| Compound | Space group | System | expt. | Method | Remark | Result |
|---|---|---|---|---|---|---|
| Fe3Co2 | I4/mmm | - | - | WC | - | density of states N(E) averaged over approximately E_F ± 0.2 eV 0.766 states/eV per atom; degree of spin polarisation around E_F -47.59 %; largest on-site spin moment 2.583 Bohr magnetons |
| PbZnTe2 | R3m | +2% biaxial (0001) strain at constant perpendicular cell length | - | HSE06+D3 | - | average nearest-neighbor distance 2.800 angstrom; shortest center-to-vertex distance in the Zn coordination polyhedron 2.599 angstrom; distance from Zn to its farthest first-shell neighbor 3.058 angstrom |
| CrOF2 | P4/mmm | - | - | PBEsol | not the ground state | compression modulus 147 GPa |
| SrZn2InGe | I4mm | - | - | PBEsol | - | E_f -0.3 eV per atom |
| B7As3Sb4 | R3 | -3.6% biaxial (0001) strain at constant perpendicular cell length | - | HSEsol | - | calculated direct band gap 2.279 eV |
| BaCaPH | P6_3mc | - | - | PBEsol+D3 | - | mean atomic volume 25 A^3/atom |
| RbVBr3 | P6_3/mmc | - | ordered moment = 1.53 μB (for V, neutron diffraction) | LDA | - | largest on-site spin moment 3.104 Bohr magnetons |
| NaBrF2 | R-3m | -3.6% biaxial strain in the (0001) plane | - | DD-RSH-CAM | - | lowest photon energy hν with α ≥ 10 μm⁻¹ 9.325 eV; optical reflectivity at a wavelength of 589 nm 4.054 %; real part of the complex refractive index at 589 nm 1.504; optical extinction coefficient at a wavelength of 589 nm 0.000; real part of the complex refractive index at 193 nm 1.631; optical extinction coefficient at a wavelength of 193 nm 0.002 |
| orthorhombic MnCoSi | Pnma | -1% uniaxial strain along [010] | - | r2SCAN | - | distance from Si to its farthest first-shell neighbor 2.563 angstrom; average transverse strain 0.277 % |
| N-niobium pentoxide | - | +3% biaxial (100) strain at constant perpendicular cell length | - | PBEsol | - | lowest optical phonon frequency at Γ (imaginary shown as negative) -264.3 1/cm |
| Ba2PtCu | P21/m | - | - | PBEsol | - | E_f -0.4 eV per atom |
| Mo4Rh8Co3Ir | Cm | - | - | r2SCAN | - | crystal density 12.04 g cm⁻³; average nearest-neighbor distance 2.624 angstrom; lattice constant a 10.79 angstrom; cell length b 8.615 angstrom; cell parameter along the c axis 5.395 angstrom; conventional unit cell angle β 119.9 deg |
| scheelite calcium tungstate | - | ε_biax = +3% in the (100) plane | - | LDA | - | calculated band gap E_g 3.8 eV |
| Na4Ba2SrCaBi4 | C2/m | - | - | r2SCAN | - | average of the 7 shortest interatomic distances from the Na site 3.306 angstrom |
| Al2B2P3Sb | P3m1 | lattice fixed to that of Al2B2P3As | - | HSE06 | - | density of states N(E) averaged over approximately E_F ± 0.2 eV 0.178 states/eV per atom |
| IrTl2PO8 | Cmmm | - | - | r2SCAN | - | density of states N(E) averaged over approximately E_F ± 0.4 eV 0.158 states/eV per atom; degree of spin polarisation around E_F 22.45 %; largest on-site spin moment 0.870 Bohr magnetons |
| RhSn | Pm-3m | - | - | BEEF-vdW | - | density of states N(E) averaged over approximately E_F ± 0.2 eV 0.924 states/eV per atom; mean Fermi speed 4.071 10⁵ m/s; energy per atom referenced to the P213 structure 123.0 meV atom⁻¹ |
| TaIr | Cmcm | - | - | HSE03 | - | density of states N(E) averaged over approximately E_F ± 0.2 eV 0.416 states/eV per atom; mean Fermi speed 3.740 10⁵ m/s; polycrystalline shear modulus in the Voigt-Reuss-Hill approximation 116.3 GPa; VRH Young's modulus 306.8 GPa; ν_H 0.319; polycrystalline longitudinal sound velocity 4.802 km s⁻¹ |
| CaAu2Al | P6_3/mmc | - | - | r2SCAN | - | E_f -0.7 eV per atom |
| CrAu4 | I4/m | - | - | r2SCAN | - | net magnetization 0.8 μ_B/atom |
| NaTaO2 | R3m | - | - | LDA | - | mean atomic volume 11 A^3/atom |
| FeNbO3 | R-3c | - | - | LDA | - | net magnetization 0.6 μ_B/atom |
| Ni5Mn3 | I4/mmm | - | - | LDA | - | density of states N(E) averaged over approximately E_F ± 0.2 eV 1.073 states/eV per atom; degree of spin polarisation around E_F 16.45 %; largest on-site spin moment 3.273 Bohr magnetons |
| LiIr2AuO6 | R3 | - | - | MACE-MPA-0 (machine-learned potential) | - | lowest optical phonon frequency at Γ (imaginary shown as negative) 66.22 1/cm |
| CoAlNO | Pmc2_1 | - | - | HSE06 | not the ground state | largest on-site spin moment 2.654 Bohr magnetons |
| Ba6Bi3N2 | I4/mmm | +1% uniaxial strain along [110] | - | r2SCAN | - | lattice constant a 5.407 angstrom; cell parameter along the c axis 28.54 angstrom; crystal density 5.886 g cm⁻³; average nearest-neighbor distance 2.909 angstrom; shortest center-to-vertex distance in the Bi coordination polyhedron 3.644 angstrom; distance from Bi to its farthest first-shell neighbor 4.308 angstrom |
| VCu | Pm-3m | - | - | r2SCAN | doubtful: the cell is unstable against strain in DFT | polycrystalline shear modulus in the Voigt-Reuss-Hill approximation 37.90 GPa; VRH Young's modulus 106.5 GPa; C11 196.7 GPa; C12 180.4 GPa; C44 90.94 GPa; ν_H 0.405 |
| SrPd5Ge2 | Immm | at 3 GPa | - | r2SCAN | - | lattice constant a 3.938 angstrom; cell length b 7.152 angstrom; cell parameter along the c axis 9.930 angstrom; crystal density 9.085 g cm⁻³; average nearest-neighbor distance 2.528 angstrom; shortest center-to-vertex distance in the Pd coordination polyhedron 2.422 angstrom |
| PbHgS2 | P4/mmm | - | - | r2SCAN | - | density of states N(E) averaged over approximately E_F ± 0.2 eV 0.284 states/eV per atom |
| CoNiAl2 | Amm2 | - | - | PET-OMat-S (machine-learned potential) | - | E_f -0.4 eV per atom |
| YRu2NiGa4 | R-3m | - | - | r2SCAN | - | mean atomic volume 16 A^3/atom |
| Ni5Pd | P4/mmm | nonmagnetic calculation | - | r2SCAN | - | lattice constant a 2.586 angstrom; cell parameter along the c axis 10.05 angstrom; crystal density 9.879 g cm⁻³; average nearest-neighbor distance 2.441 angstrom |